hydroxylated (101) surface of α-cristobalite SiO$_{2}$, 4.9 OH nm⁻², all single silanols, reaction O-Co(MeCp)* + H2O → O-Co(OH)* + MeCpH (co-reactant's ligand exchange; following O-H* + Co(MeCp)2 → O-Co(MeCp)* + MeCpH; the grafted Co is bonded to one O and one OH of the surface), cell cross-section 1.63 nm² parallel to the surface
functional: rev-vdW-DF2//r2SCAN+rVV10
remark: r2SCAN+rVV10 missed its lab check on barriers; a higher saddle may lie on the way; a spin crossing wasn't calculated; the reference surface relaxed to a lower form
activation energy from the adsorbed state: 1.59 eV
transition state energy with respect to the isolated reactants: 0.31 eV
reverse activation energy from the adsorbed products: 0.74 eV
overall activation energy, largest rise from any state to a later one, with desorption included: 2.00 eV

otherwise H-covered Ge(001)-2×1, reaction PH2* + H* → PH* + H2(g) (elimination from an adsorbed fragment; the group's H leaves with the other site's H) at the two atoms of one dimer (Ge-PH2 and Ge-H), 2.56 nm² cell
functional: r2SCAN+rVV10
remark: not checked against measurements
forward activation energy: 2.05 eV
overall activation energy, largest rise from any state to a later one, with desorption included: 2.05 eV

Si(100)-2×1 with the dangling bond of every dimer atom saturated by one Br, etch step (*Si)2(*SiBr)SiBr + Cl2(g) → (*Si)2SiBrCl + *SiBrCl (Cl2 breaking the Si-Si dimer bond), computational cell spanning 1.18 nm² in the surface plane
functional: HSE06-D3(BJ)//r2SCAN+rVV10
remark: r2SCAN+rVV10 missed its lab check on barriers; a lower path may exist
activation energy from the adsorbed state: 1.07 eV
barrier height relative to the separated reactants: 0.86 eV
reverse activation barrier: 1.80 eV
E$_{a}$,overall (largest value of later-state energy minus earlier-state energy): 1.07 eV

β-Si$_{3}$N$_{4}$ (0001) surface with NH$_{2}$ and NH densities of 6.0 and 6.0 nm⁻², respectively, reaction Co(CO)3(NO) → Co(CO)2(NO)* + CO (neutral ligand's displacement), cell cross-section 1.50 nm² parallel to the surface
functional: HSE06-D3(BJ)//r2SCAN+rVV10
remark: not checked against measurements; a higher saddle may lie on the way; its electronic state is in doubt
activation energy from the adsorbed state: 1.02 eV
transition state energy with respect to the isolated reactants: 0.58 eV
reverse activation energy from the adsorbed products: 0.75 eV
overall activation energy, largest rise from any state to a later one, with desorption included: 1.02 eV